Computed values

Formula, Space group, Case, Method, Remark, Density of states within about 0.4 eV of the Fermi level [states/eV per atom]
PtNiSi2, Pmn21, "(010) biaxial strain ε∥ = -3.6%, ordered-cell indexing", GGA-PBE, -, 0.289
SrCuSb, P63/mmc, "Ge substituting for Sb, 1 in 8", r²SCAN, -, 0.126
δ-Pd2Al3, -, -, r²SCAN, -, 0.224
HfTi2Nb3N6, C2/m, -, GGA-PBEsol, -, 0.420
C15 ScAl2, Fd-3m, "Hf on the Sc site, 1 out of 8", r²SCAN, -, 0.463
PdNiSi2, P21/m, "neutral Ni on the Si site (6-fold site), 32-atom simulation cell", r²SCAN, -, 0.360
CsCl-type ruthenium monosilicide, Pm-3m, -, GGA-PBEsol, doubtful, 0.149
Nb2CN, Imm2, "B substituting for C, 12.5% B", GGA-PBEsol, -, 0.541